Simulation summary

CuAlGeSe4 [I-4] (-2% biaxial strain in the (100) plane) was studied in GLLB-SC, where its computed band gap equals 1.7 eV. Measurements on unstrained CuAlGeSe4 (tetragonal) find a band gap of 2.25 eV. Hf3S6Se2Zr [Cm] was studied in MACE-MPA-0+D3(BJ) (machine-learned potential), where its shear modulus (Hill average) equals 25.28 GPa and its Young's modulus (Hill average) equals 62.36 GPa.